DFT results

Ga2SiS (space group I-42d) by HSE => ΔEf -0.32 eV per atom
MgBe₂Te₃ (space group #36) by vdW-DF3-opt2 => ΔEf -0.51 eV per atom
TlYTe4 (space group P4/nbm) by r²SCAN => ΔEf -0.82 eV per atom
TiSn₇O₁₆ (space group #5) by r2SCANh => ΔEf -2.03 eV per atom
Mg2Si2As3P (space group C2) by r2SCAN+rVV10 => ΔEf -0.43 eV per atom
C₄O₂S₄ (space group #14) by r2SCAN+rVV10 => ΔEf -0.15 eV per atom
Lu₂Ag₂Sn (space group #127) by r²SCAN => ΔEf -0.40 eV per atom
BaIn₂P₂ (space group #11) by r²SCAN => ΔEf -0.77 eV per atom
Rb₂Pt(IO₃)₆ (space group #148) by r²SCAN => ΔEf -0.59 eV per atom
Sc₄CN (space group #10) by revTPSS => ΔEf -0.93 eV per atom
InSb₃Te₆ (space group #160) by HSE06+D3 => ΔEf -0.18 eV per atom
ThRu2B2 (space group Fddd) by r²SCAN => ΔEf -0.64 eV per atom
La₁₆MnPd₃₁B₃₂C₁₆ (space group #121), spin-paired calculation by r²SCAN => ΔEf -0.57 eV per atom
HfAl₂Ge (space group #119) by r²SCAN => ΔEf -0.34 eV per atom
CuNiPdO₄ (space group #74) by r²SCAN => ΔEf -0.79 eV per atom
K₄ZrS₄ (space group #137) by r2SCAN+rVV10 => ΔEf -1.60 eV per atom
LiIn(CN₂)₂ (space group #60) by r2SCANh => ΔEf -0.29 eV per atom
RbSbSe2 (space group C2/c) by r2SCAN+rVV10 => ΔEf -0.80 eV per atom
Sr₂Cu₂ZrSe₅ (space group #12) by r2SCAN+rVV10 => ΔEf -1.49 eV per atom
Mg₂ScSbO₆ (space group #146) by HSE => ΔEf -2.59 eV per atom
delafossite LaCuO₂ by r²SCAN => ΔEf -2.50 eV per atom
Ta₃GaC₂ (space group #194) by r2SCANh => ΔEf -0.68 eV per atom
HgInAlO₄ (space group #74) by r²SCAN => ΔEf -1.88 eV per atom
sodium zinc orthosilicate (space group #7) by r2SCAN+rVV10 => ΔEf -2.37 eV per atom